Calculated properties

MgZn3SSeTe2 [Pm, No. 6] / AM05 / average electron effective mass: 0.13 mₑ